First-principles data

Formula	System	Theory	Remark	Single-point removal energy of neutral F with no geometry optimization [eV]
HF-dosed hydroxylated monoclinic HfO2(-111) slab with 2.3 terminal and 2.3 bridging OH nm⁻² and 0.8 HF nm⁻²	recoil ejection of F from the surface, F atom 0.16 Å below the topmost atom, with 1 F-Hf bond to the surface, recoil along the outward surface normal, 1.31 nm² cell, 0 K	RPBE on r2SCAN geometries	not checked against measurements	6.84